Relaxed structures from a DFT study of Mg on Ga's site next to N on As's site in GaAs (F-43m)

They can include metastable forms and reference structures, such as a clean host or a free molecule. Learned potentials proposed many of the starting structures, and made any amorphous part.

A periodic cell (As127Ga127MgN, charge -1), relaxed in HSE06:
256
Lattice="-11.367 11.367 11.367 11.367 -11.367 11.367 11.367 11.367 -11.367" pbc="T T T"
Ga 11.367 8.529 -8.53
As 12.79 7.106 -7.107
As 9.943 9.944 -7.107
Ga 5.685 5.668 -5.669
Ga 11.369 5.684 -5.684
Ga 8.518 8.517 -5.691
Ga 11.365 11.363 -5.685
Ga 8.501 14.184 -5.687
As 7.112 4.255 -4.255
As 12.787 4.26 -4.261
As 9.946 7.105 -4.263
As 7.089 9.936 -4.276
As 9.94 12.779 -4.267
As 7.097 15.622 -4.264
Ga 17.066 2.853 -2.853
Ga 5.645 8.518 -2.879
Ga 8.512 11.359 -2.851
Ga 5.672 14.193 -2.853
Ga 5.691 2.833 -2.833
Ga 11.372 2.833 -2.833
Ga 2.856 5.668 -2.84
Ga 8.528 5.681 -2.837
Ga 14.212 5.685 -2.846
Ga 11.367 8.527 -2.841
As 7.111 1.413 -1.414
As 12.785 1.408 -1.408
As 18.478 1.427 -1.427
As 4.27 4.255 -1.412
As 9.947 4.257 -1.416
As 15.637 4.264 -1.428
As 7.083 7.105 -1.442
As 12.788 7.104 -1.421
As 4.249 9.936 -1.436
As 9.942 9.949 -1.424
As 7.098 12.781 -1.427
As 4.26 15.622 -1.428
As 1.42 18.47 -1.421
Ga 5.697 -0.012 0.012
Ga 11.396 -0.042 0.041
Ga 17.051 0.005 -0.006
Ga 2.843 2.837 0.003
Ga 8.536 2.827 0.012
Ga 14.214 2.837 -0.004
Ga 0.007 5.69 -0.007
Ga 5.687 5.681 0.003
Ga 11.369 5.679 0.001
Ga 2.834 8.517 -0.007
Ga 8.512 8.524 -0.013
Ga 5.674 11.359 -0.013
Ga 2.838 14.184 -0.024
Ga 8.519 14.207 -0.006
Ga -0.002 17.051 0.003
As 1.421 -1.414 1.413
As 7.12 -1.429 1.428
As 18.462 -1.423 1.422
As 4.267 1.416 1.422
As 9.953 1.404 1.428
As 15.641 1.428 1.421
As 1.42 4.263 1.421
As 7.108 4.257 1.422
As 12.789 4.257 1.421
As 4.262 7.105 1.421
As 9.938 7.104 1.413
As 1.418 9.944 1.418
As 7.101 9.949 1.417
As 4.258 12.779 1.416
As 1.423 15.617 1.408
As 7.097 15.618 1.421
As 12.781 -1.465 1.464
Ga 5.699 -2.848 2.847
Ga 17.022 -2.838 2.838
Ga 2.845 -0.002 2.844
Ga 14.201 -0.02 2.797
Ga 19.883 -0.002 2.839
Ga -0.003 2.841 2.842
Ga 5.691 2.833 2.847
Ga 11.372 2.825 2.847
Ga 17.055 2.843 2.836
Ga -2.839 5.684 2.84
Ga 2.841 5.684 2.844
Ga 8.526 5.679 2.844
Ga 14.213 5.68 2.834
Ga -0.005 8.529 2.842
Ga 5.683 8.527 2.842
Ga 11.362 8.524 2.837
Ga 2.84 11.363 2.84
Ga 8.526 11.376 2.839
Ga 0 14.208 2.839
Ga 5.682 14.203 2.836
Ga 2.844 17.045 2.834
Ga -2.849 17.057 2.85
Ga 8.566 -0.042 2.871
Mg 11.675 -3.15 3.15
As 7.13 -4.259 4.259
As 18.456 -4.263 4.263
As 9.989 -1.465 4.256
As 15.528 -1.512 4.257
As 4.267 -1.421 4.264
As 1.42 1.42 4.263
As 7.116 1.408 4.26
As 12.783 1.394 4.259
As 18.433 1.384 4.265
As -1.434 4.25 4.266
As 4.264 4.26 4.263
As 9.946 4.257 4.264
As 15.627 4.258 4.26
As -4.263 7.103 4.262
As 1.418 7.106 4.265
As 7.104 7.104 4.263
As 12.785 7.101 4.26
As 9.947 9.949 4.26
As -1.429 9.953 4.263
As 4.274 9.958 4.266
As 1.421 12.787 4.262
As 7.14 12.825 4.265
As -1.421 15.63 4.262
As 4.266 15.631 4.261
N 12.905 -4.38 4.38
Ga 11.655 -5.494 5.494
Ga 14.019 -3.13 5.494
Ga 5.698 -5.667 5.666
Ga 2.844 -2.835 5.688
Ga 8.545 -2.798 5.676
Ga 16.98 -0.067 5.667
Ga 5.687 0.003 5.689
Ga 11.322 -0.02 5.676
Ga 2.839 2.845 5.688
Ga 8.521 2.837 5.689
Ga 14.191 2.826 5.667
Ga -0.008 5.678 5.686
Ga 5.679 5.685 5.688
Ga 11.359 5.68 5.688
Ga 17.046 5.679 5.681
Ga -2.841 8.522 5.687
Ga 2.846 8.532 5.686
Ga 8.528 8.526 5.682
Ga 14.208 8.522 5.683
Ga -5.68 11.363 5.686
Ga 0.002 11.365 5.687
Ga 5.707 11.391 5.68
Ga -2.839 14.204 5.686
Ga 2.845 14.212 5.681
As 10.036 -4.258 7.003
As 12.782 -1.512 7.003
As 7.12 -7.089 7.089
As 12.805 -7.06 7.059
As 4.266 -4.261 7.102
As 15.584 -4.28 7.059
As 1.423 -1.409 7.116
As 7.097 -1.422 7.116
As 4.26 1.427 7.112
As 9.946 1.428 7.116
As 15.614 1.404 7.089
As 1.418 4.264 7.109
As 7.097 4.264 7.112
As 12.785 4.258 7.102
As -7.103 7.104 7.106
As -1.421 7.103 7.109
As 4.26 7.106 7.109
As 9.933 7.101 7.116
As -4.259 9.944 7.109
As 1.422 9.946 7.109
As 7.112 9.951 7.1
As -7.097 12.779 7.112
As -1.42 12.783 7.109
As 4.27 12.794 7.102
Ga 11.373 -8.488 8.487
Ga 8.591 -5.667 8.455
Ga 5.681 -2.837 8.53
Ga 11.363 -2.838 8.497
Ga 14.191 -0.067 8.455
Ga 2.838 0.024 8.549
Ga 8.519 0.005 8.526
Ga -0.006 2.837 8.524
Ga 11.361 2.843 8.53
Ga 5.672 2.852 8.541
Ga -2.846 5.677 8.53
Ga 2.824 5.7 8.54
Ga 8.501 5.686 8.549
Ga 14.206 5.679 8.521
Ga -5.676 8.519 8.534
Ga 0.005 8.519 8.541
Ga 5.688 8.53 8.524
Ga 11.364 8.525 8.525
Ga -8.524 11.363 8.529
Ga -2.831 11.355 8.539
Ga 2.847 11.37 8.529
Ga 8.532 11.379 8.516
As 12.786 -9.925 9.925
As 9.955 -7.091 9.931
As 7.14 -4.265 9.908
As 12.787 -4.263 9.931
As 9.947 -1.423 9.937
As 12.789 1.384 9.908
As -1.421 4.251 9.939
As 4.274 9.945 9.939
As 9.942 9.95 9.943
As 4.258 -1.416 9.955
As 7.097 1.427 9.953
As 1.423 1.458 9.982
As 4.247 4.278 9.963
As 9.94 4.266 9.955
As -4.251 7.106 9.959
As 1.417 7.108 9.972
As 7.066 7.102 9.982
As -7.1 9.944 9.95
As -1.414 9.938 9.963
Ga 5.707 -5.681 11.343
Ga 11.367 -11.355 11.354
Ga 8.532 -8.516 11.354
Ga 2.84 -2.841 11.37
Ga 8.526 -2.839 11.358
Ga -0.004 0.009 11.369
Ga 5.674 0.012 11.375
Ga 11.363 -0.002 11.358
Ga 2.824 2.912 11.433
Ga 8.512 2.851 11.374
Ga -5.68 5.677 11.363
Ga -0.045 5.69 11.387
Ga 5.613 5.7 11.433
Ga -8.522 8.522 11.368
Ga -2.801 8.496 11.408
Ga 8.516 8.528 11.368
Ga 2.834 8.569 11.387
As 9.942 -9.944 12.784
As 7.112 -7.101 12.783
As 4.274 -4.266 12.775
As 9.947 -4.26 12.785
As 1.418 -1.418 12.789
As 7.101 -1.418 12.785
As -1.42 1.43 12.789
As 4.249 1.435 12.798
As 9.942 1.423 12.785
As 7.089 4.276 12.798
As -7.1 7.103 12.788
As -1.378 7.111 12.831
As 9.943 7.107 12.789
As 1.415 4.364 12.878
As 4.161 7.109 12.878
Ga 5.683 -2.842 14.206
Ga 2.834 0.006 14.217
Ga 8.512 0.012 14.209
Ga -0.004 2.869 14.205
Ga 5.645 2.879 14.215
Ga -2.822 5.69 14.164
Ga 2.652 5.873 14.497
As 4.262 -1.421 15.629
As 1.42 1.436 15.63
As 7.082 1.442 15.628
As 4.217 4.307 15.647
As -1.331 4.364 15.624
Ga 0.007 0.006 17.043
Ga -2.776 2.912 17.033
Ga 2.856 2.84 17.065
As 1.42 -1.421 18.471
As -1.412 1.436 18.458

A periodic cell (As127Ga127MgN, charge -1), relaxed in DD-r2SCAN (8.6% exact exchange):
256
Lattice="-11.3152 11.3152 11.3152 11.3152 -11.3152 11.3152 11.3152 11.3152 -11.3152" pbc="T T T"
Ga 11.315 8.49 -8.49
As 12.732 7.074 -7.074
As 9.898 9.899 -7.074
Ga 11.317 5.658 -5.657
Ga 8.48 8.478 -5.663
Ga 11.313 11.311 -5.658
Ga 8.462 14.12 -5.66
Ga 5.659 5.642 -5.642
As 7.057 9.89 -4.255
As 7.08 4.235 -4.235
As 12.729 4.241 -4.24
As 9.9 7.072 -4.243
As 9.895 12.72 -4.246
As 7.065 15.55 -4.244
Ga 5.62 8.479 -2.864
Ga 5.666 2.82 -2.819
Ga 11.321 2.82 -2.82
Ga 16.987 2.839 -2.839
Ga 2.843 5.642 -2.825
Ga 8.489 5.655 -2.823
Ga 14.148 5.659 -2.832
Ga 11.315 8.488 -2.827
Ga 8.473 11.307 -2.837
Ga 5.646 14.128 -2.839
As 7.079 1.406 -1.406
As 12.727 1.402 -1.402
As 18.393 1.42 -1.42
As 4.25 4.235 -1.405
As 9.902 4.238 -1.409
As 15.565 4.244 -1.42
As 7.051 7.073 -1.434
As 12.73 7.071 -1.413
As 4.23 9.891 -1.428
As 9.897 9.903 -1.416
As 7.065 12.722 -1.42
As 4.241 15.551 -1.42
As 1.414 18.386 -1.414
Ga 5.672 -0.012 0.013
Ga 11.344 -0.041 0.041
Ga 16.974 0.005 -0.005
Ga 2.831 2.824 0.004
Ga 8.498 2.814 0.013
Ga 14.149 2.824 -0.002
Ga 0.007 5.664 -0.005
Ga 5.662 5.655 0.005
Ga 11.317 5.653 0.002
Ga 2.822 8.478 -0.005
Ga 8.474 8.486 -0.011
Ga 5.648 11.307 -0.011
Ga 2.825 14.12 -0.023
Ga 8.48 14.142 -0.005
Ga -0.002 16.974 0.004
As 1.414 -1.407 1.408
As 7.088 -1.422 1.423
As 18.378 -1.416 1.417
As 4.248 1.41 1.417
As 9.908 1.397 1.423
As 15.57 1.421 1.416
As 1.413 4.243 1.416
As 7.076 4.238 1.417
As 12.73 4.238 1.415
As -1.414 7.074 1.413
As 4.242 7.072 1.416
As 9.893 7.071 1.408
As 1.411 9.899 1.413
As 7.069 9.903 1.412
As 4.239 12.72 1.411
As 1.417 15.546 1.403
As 7.064 15.546 1.416
As -1.417 18.389 1.417
As 12.724 -1.456 1.456
Ga 5.673 -2.834 2.835
Ga 16.945 -2.826 2.826
Ga 2.832 -0.002 2.832
Ga 14.137 -0.02 2.786
Ga 19.792 -0.002 2.827
Ga -0.003 2.828 2.83
Ga 5.665 2.82 2.836
Ga 11.32 2.813 2.835
Ga 16.977 2.83 2.824
Ga -2.826 5.659 2.828
Ga 2.828 5.658 2.832
Ga 8.487 5.653 2.832
Ga 14.148 5.654 2.822
Ga -0.005 8.49 2.831
Ga 5.657 8.488 2.83
Ga 11.311 8.485 2.826
Ga 2.827 11.311 2.828
Ga 8.487 11.323 2.827
Ga 0 14.143 2.827
Ga 5.655 14.138 2.825
Ga -2.836 16.979 2.837
Ga 2.831 16.968 2.822
Ga 8.526 -0.041 2.859
Mg 11.62 -3.134 3.135
As 7.097 -4.24 4.241
As 18.373 -4.244 4.244
As 9.941 -1.456 4.24
As 15.459 -1.504 4.239
As 4.248 -1.415 4.245
As 1.414 1.414 4.245
As 7.083 1.402 4.242
As 12.725 1.388 4.241
As 18.349 1.378 4.246
As -1.427 4.231 4.247
As 4.245 4.241 4.244
As 9.9 4.238 4.245
As 15.556 4.239 4.242
As -4.244 7.071 4.244
As 1.411 7.074 4.247
As 7.071 7.071 4.245
As 12.727 7.068 4.242
As -1.422 9.908 4.245
As 4.254 9.913 4.247
As 9.902 9.903 4.241
As 1.415 12.729 4.244
As 7.107 12.766 4.247
As -1.415 15.558 4.243
As 4.247 15.56 4.242
N 12.846 -4.361 4.362
Ga 11.598 -5.472 5.473
Ga 13.958 -3.113 5.473
Ga 5.672 -5.642 5.642
Ga 16.903 -0.066 5.643
Ga 14.127 2.814 5.642
Ga 2.831 -2.822 5.663
Ga 8.504 -2.785 5.652
Ga 5.661 0.003 5.664
Ga 11.271 -0.019 5.653
Ga 2.826 2.832 5.663
Ga 8.482 2.824 5.664
Ga -0.008 5.652 5.662
Ga 5.654 5.659 5.663
Ga 11.307 5.654 5.663
Ga 16.969 5.653 5.657
Ga -2.828 8.484 5.662
Ga 2.833 8.493 5.662
Ga 8.489 8.487 5.657
Ga 14.143 8.483 5.658
Ga -5.654 11.311 5.661
Ga 0.002 11.313 5.662
Ga 5.681 11.338 5.655
Ga -2.826 14.139 5.661
Ga 2.832 14.147 5.657
As 12.746 -7.029 7.03
As 15.514 -4.261 7.03
As 9.989 -4.238 6.974
As 12.724 -1.503 6.974
As 7.088 -7.057 7.058
As 4.247 -4.242 7.071
As 1.417 -1.403 7.085
As 7.064 -1.415 7.085
As 4.241 1.42 7.08
As 9.901 1.422 7.085
As 15.543 1.398 7.058
As 1.412 4.245 7.077
As 7.065 4.245 7.08
As 12.727 4.238 7.071
As -7.07 7.071 7.075
As -1.415 7.07 7.078
As 4.241 7.073 7.077
As 9.888 7.068 7.085
As -4.239 9.899 7.078
As 1.415 9.9 7.078
As 7.08 9.905 7.069
As -7.065 12.72 7.081
As -1.413 12.725 7.078
As 4.25 12.736 7.071
Ga 8.551 -5.642 8.419
Ga 14.127 -0.065 8.419
Ga 11.321 -8.45 8.451
Ga 5.655 -2.824 8.493
Ga 11.311 -2.826 8.461
Ga 2.825 0.023 8.511
Ga 8.48 0.005 8.489
Ga -0.006 2.823 8.486
Ga 5.646 2.839 8.503
Ga 11.309 2.83 8.493
Ga -2.833 5.651 8.492
Ga 2.812 5.674 8.502
Ga 8.462 5.661 8.511
Ga 14.142 5.653 8.484
Ga -5.65 8.48 8.496
Ga 0.005 8.481 8.503
Ga 5.662 8.491 8.486
Ga 11.312 8.486 8.488
Ga -8.485 11.311 8.492
Ga -2.817 11.303 8.502
Ga 2.834 11.318 8.492
Ga 8.493 11.327 8.478
As 12.728 -9.881 9.881
As 9.91 -7.06 9.887
As 7.107 -4.246 9.865
As 12.729 -4.244 9.888
As 4.239 -1.41 9.911
As 9.901 -1.416 9.893
As 7.065 1.42 9.909
As 12.731 1.379 9.865
As 1.416 1.451 9.937
As -1.415 4.231 9.894
As 9.895 4.247 9.911
As 4.227 4.258 9.918
As -4.232 7.073 9.914
As 1.41 7.075 9.927
As 7.034 7.069 9.938
As -7.068 9.899 9.906
As -1.408 9.893 9.919
As 4.255 9.9 9.894
As 9.897 9.904 9.899
Ga 11.315 -11.303 11.304
Ga 8.493 -8.478 11.304
Ga 5.681 -5.655 11.292
Ga 2.827 -2.828 11.32
Ga 8.487 -2.826 11.308
Ga -0.003 0.008 11.318
Ga 5.648 0.012 11.324
Ga 11.312 -0.002 11.308
Ga 8.473 2.838 11.324
Ga -5.654 5.651 11.313
Ga -0.045 5.663 11.335
Ga -8.483 8.484 11.318
Ga 2.822 8.53 11.335
Ga 8.477 8.489 11.318
Ga 2.812 2.897 11.381
Ga 5.588 5.673 11.381
Ga -2.789 8.456 11.357
As 9.897 -9.898 12.727
As 7.08 -7.068 12.726
As 4.254 -4.247 12.718
As 1.411 -1.412 12.732
As 7.069 -1.411 12.728
As -1.414 1.423 12.732
As 4.23 1.428 12.74
As 9.897 1.417 12.728
As 7.057 4.255 12.741
As -7.068 7.07 12.731
As 1.408 4.342 12.819
As -1.374 7.076 12.772
As 4.143 7.077 12.819
Ga 5.657 -2.83 14.142
Ga 8.474 0.012 14.145
Ga -0.004 2.855 14.142
Ga -2.811 5.663 14.101
Ga 2.821 0.006 14.153
Ga 5.62 2.865 14.152
Ga 2.642 5.843 14.429
As 4.242 -1.415 15.559
As 1.414 1.428 15.56
As 7.051 1.434 15.558
As -1.327 4.342 15.554
As 4.199 4.286 15.577
Ga 0.007 0.006 16.967
Ga 2.843 2.826 16.989
Ga -2.764 2.897 16.958
As 1.413 -1.415 18.388
As -1.405 1.429 18.376

A periodic cell (As127Ga127MgN, charge -1), relaxed in r2SCAN:
256
Lattice="-11.3358 11.3358 11.3358 11.3358 -11.3358 11.3358 11.3358 11.3358 -11.3358" pbc="T T T"
Ga 11.336 8.506 -8.505
As 12.755 7.087 -7.087
As 9.916 9.917 -7.087
Ga 5.669 5.653 -5.652
Ga 11.338 5.668 -5.668
Ga 8.495 8.494 -5.674
Ga 11.334 11.332 -5.669
Ga 8.478 14.145 -5.67
As 9.919 7.085 -4.25
As 7.07 9.908 -4.263
As 9.913 12.743 -4.254
As 7.078 15.579 -4.252
As 7.093 4.243 -4.242
As 12.752 4.249 -4.248
Ga 5.631 8.495 -2.87
Ga 5.676 2.825 -2.824
Ga 11.341 2.825 -2.825
Ga 17.018 2.844 -2.844
Ga 2.848 5.653 -2.831
Ga 8.505 5.665 -2.828
Ga 14.174 5.669 -2.837
Ga 11.336 8.504 -2.833
Ga 8.489 11.328 -2.842
Ga 5.657 14.154 -2.844
As 7.092 1.409 -1.409
As 12.75 1.404 -1.404
As 18.427 1.423 -1.422
As 4.258 4.243 -1.407
As 9.92 4.246 -1.411
As 15.594 4.252 -1.422
As 7.064 7.086 -1.437
As 12.753 7.084 -1.416
As 4.238 9.909 -1.431
As 9.915 9.921 -1.419
As 7.078 12.746 -1.422
As 4.249 15.579 -1.422
As 1.417 18.42 -1.416
Ga 5.682 -0.012 0.013
Ga 11.365 -0.041 0.042
Ga 17.005 0.005 -0.005
Ga 2.836 2.829 0.005
Ga 8.513 2.819 0.013
Ga 14.175 2.829 -0.002
Ga 0.007 5.674 -0.005
Ga 5.672 5.665 0.005
Ga 11.338 5.664 0.002
Ga 2.827 8.494 -0.005
Ga 8.489 8.501 -0.011
Ga 5.658 11.328 -0.011
Ga 2.83 14.146 -0.023
Ga 8.496 14.168 -0.005
Ga -0.002 17.005 0.004
As 1.417 -1.41 1.41
As 7.102 -1.425 1.425
As 18.411 -1.419 1.42
As 4.255 1.412 1.42
As 9.926 1.399 1.425
As 15.598 1.424 1.419
As 7.089 4.246 1.419
As 12.754 4.245 1.418
As 1.416 4.251 1.418
As -1.416 7.087 1.415
As 4.25 7.085 1.418
As 9.911 7.084 1.41
As 1.414 9.917 1.415
As 7.081 9.921 1.414
As 4.246 12.744 1.413
As 1.419 15.575 1.406
As 7.077 15.574 1.419
As -1.42 18.423 1.419
As 12.746 -1.46 1.46
Ga 5.683 -2.84 2.84
Ga 16.976 -2.831 2.832
Ga 2.837 -0.002 2.837
Ga 14.163 -0.02 2.79
Ga 19.828 -0.002 2.832
Ga -0.003 2.833 2.835
Ga 5.676 2.825 2.841
Ga 11.341 2.818 2.84
Ga 17.008 2.835 2.83
Ga -2.831 5.669 2.834
Ga 2.833 5.668 2.837
Ga 8.503 5.664 2.837
Ga 14.174 5.664 2.828
Ga -0.005 8.506 2.836
Ga 5.668 8.504 2.835
Ga 11.331 8.501 2.831
Ga 2.832 11.332 2.833
Ga 8.503 11.344 2.832
Ga 0 14.169 2.832
Ga 5.665 14.164 2.83
Ga -2.841 17.01 2.843
Ga 2.837 16.999 2.828
Ga 8.542 -0.041 2.865
Mg 11.641 -3.14 3.14
As 7.11 -4.248 4.248
As 9.961 -1.46 4.247
As 15.487 -1.506 4.246
As 7.097 1.404 4.25
As 12.748 1.39 4.248
As 15.584 4.246 4.25
As 12.75 7.081 4.249
As 9.92 9.921 4.249
As 4.255 15.588 4.25
As 18.406 -4.252 4.252
As 4.256 -1.418 4.253
As 1.417 1.417 4.253
As 18.383 1.381 4.254
As -1.43 4.239 4.255
As 4.253 4.248 4.252
As 9.918 4.245 4.253
As -4.251 7.084 4.252
As 1.414 7.087 4.255
As 7.084 7.084 4.253
As -1.425 9.926 4.252
As 4.262 9.931 4.255
As 1.417 12.752 4.252
As 7.12 12.79 4.254
As -1.417 15.587 4.251
N 12.868 -4.368 4.368
Ga 11.619 -5.483 5.483
Ga 13.983 -3.119 5.483
Ga 5.682 -5.652 5.652
Ga 2.837 -2.827 5.674
Ga 8.52 -2.79 5.663
Ga 16.934 -0.066 5.653
Ga 5.672 0.003 5.674
Ga 11.291 -0.019 5.663
Ga 2.832 2.837 5.673
Ga 8.498 2.829 5.674
Ga 14.153 2.819 5.652
Ga -0.008 5.663 5.672
Ga 5.664 5.669 5.673
Ga 11.328 5.664 5.674
Ga 17 5.663 5.667
Ga -2.833 8.499 5.673
Ga 2.838 8.509 5.672
Ga 8.505 8.503 5.667
Ga 14.169 8.499 5.668
Ga -5.664 11.332 5.671
Ga 0.002 11.334 5.673
Ga 5.691 11.359 5.666
Ga -2.831 14.165 5.671
Ga 2.838 14.173 5.667
As 12.77 -7.042 7.043
As 15.543 -4.269 7.043
As 10.007 -4.246 6.987
As 12.746 -1.506 6.987
As 7.1 -7.07 7.071
As 4.255 -4.249 7.084
As 1.419 -1.405 7.098
As 7.077 -1.418 7.098
As 4.249 1.423 7.093
As 9.919 1.425 7.098
As 15.571 1.401 7.071
As 12.75 4.246 7.084
As 1.415 4.252 7.09
As 7.078 4.252 7.093
As -7.083 7.084 7.088
As -1.417 7.083 7.091
As 4.248 7.086 7.09
As 9.906 7.081 7.098
As -4.247 9.917 7.091
As 1.418 9.918 7.091
As 7.093 9.923 7.082
As -7.078 12.743 7.094
As -1.416 12.748 7.091
As 4.258 12.759 7.084
Ga 8.566 -5.652 8.434
Ga 14.153 -0.065 8.434
Ga 11.342 -8.466 8.466
Ga 5.666 -2.829 8.508
Ga 11.332 -2.831 8.476
Ga 2.83 0.023 8.527
Ga 8.496 0.005 8.504
Ga -0.006 2.828 8.501
Ga 5.657 2.844 8.518
Ga 11.33 2.835 8.508
Ga -2.838 5.662 8.507
Ga 2.817 5.684 8.518
Ga 8.477 5.671 8.527
Ga 14.167 5.663 8.499
Ga -5.66 8.495 8.511
Ga 0.005 8.496 8.519
Ga 5.673 8.507 8.501
Ga 11.333 8.501 8.503
Ga -8.5 11.332 8.507
Ga -2.822 11.323 8.517
Ga 2.839 11.339 8.507
Ga 8.509 11.348 8.494
As 12.751 -9.899 9.899
As 9.928 -7.073 9.905
As 7.12 -4.253 9.883
As 12.752 -4.252 9.906
As 4.246 -1.413 9.929
As 9.92 -1.419 9.911
As 7.078 1.423 9.927
As 12.754 1.381 9.883
As -1.417 4.238 9.912
As 4.235 4.265 9.936
As 9.913 4.255 9.929
As -4.239 7.086 9.932
As 1.413 7.088 9.946
As -7.08 9.917 9.925
As -1.41 9.911 9.937
As 4.262 9.918 9.912
As 9.915 9.922 9.917
As 1.418 1.454 9.956
As 7.047 7.082 9.956
Ga 11.335 -11.324 11.325
Ga 8.509 -8.493 11.325
Ga 5.691 -5.665 11.313
Ga 2.832 -2.833 11.34
Ga 8.503 -2.832 11.328
Ga -0.004 0.008 11.339
Ga 5.658 0.012 11.344
Ga 11.332 -0.002 11.328
Ga 8.489 2.843 11.344
Ga -5.664 5.662 11.334
Ga -8.499 8.499 11.338
Ga 8.493 8.504 11.339
Ga 2.817 2.902 11.402
Ga -0.045 5.674 11.356
Ga 5.598 5.683 11.402
Ga -2.794 8.471 11.378
Ga 2.827 8.546 11.356
As 7.093 -7.081 12.749
As 4.262 -4.254 12.741
As 9.915 -9.916 12.75
As 1.414 -1.415 12.755
As 7.082 -1.414 12.751
As -1.416 1.425 12.755
As 4.238 1.431 12.764
As 9.915 1.419 12.751
As 1.411 4.35 12.842
As 7.07 4.263 12.764
As -7.08 7.083 12.754
As -1.375 7.09 12.796
As 4.151 7.09 12.842
Ga -2.816 5.674 14.126
Ga 5.668 -2.835 14.168
Ga 2.827 0.006 14.179
Ga 8.489 0.012 14.171
Ga -0.004 2.86 14.167
Ga 5.631 2.87 14.177
Ga 2.647 5.853 14.455
As 4.25 -1.418 15.587
As 1.417 1.431 15.588
As 7.064 1.437 15.587
As -1.329 4.35 15.582
As 4.207 4.294 15.606
Ga 0.007 0.006 16.998
Ga 2.848 2.831 17.02
Ga -2.769 2.902 16.989
As 1.416 -1.418 18.421
As -1.408 1.431 18.409
